Simulation summary

[LAK on r²SCAN geometries] InGaZnO4 in a low-density amorphous state at 4.75 g/cm³, O atom (bonded to 1 In, 1 Ga and 1 Zn; 2.50 Å from the defect) at interstitial H (charge +1; as a hydroxyl; nearest metals Zn at 2.4 Å, In at 2.5 Å, Zn at 2.8 Å, Zn at 2.9 Å and Ga at 3.2 Å) (remark: such values missed their lab check; a learned potential made the glass; includes a lasting rearrangement of the glass): electric quadrupole coupling constant C_Q of the O-17 nucleus = 4.27 MHz